Task: estimate the PBEsol (partly with r2SCAN force constants) + T-matrix and Boltzmann transport result for a vacant O lattice site in ZnInGaO$_{4}$ (R3m) (ordered model, (3 Ga + 1 Zn)-coordinated O site, neutral, averaged over directions) (remark: the same calculation in r2SCAN missed its lab check; the real, disordered material conducts heat much less well; a lower structure may have been missed; this charge state may not be the stable one).
Answer: critical defect density n$_{c}$ for a 10% loss of lattice thermal conductivity (LTC) at 300 K 6.3e+19 cm^-3